DFT results

When Hf3 N4 Sc2 (space group P-3m1, no. 164) is calculated with r2SCAN meta-GGA, the atomic volume is 13 Å³ per atom.

When a neutral vacant scandium site (VSc) (next to 2 As, 1 Ge and 3 Te) in As1 Ge1 Sc4 Te2 (space group P2/m, no. 10) (32 atoms per supercell) is calculated with r²SCAN+SOC, the DOS within ~0.4 eV of EF is 0.202 states/eV per atom.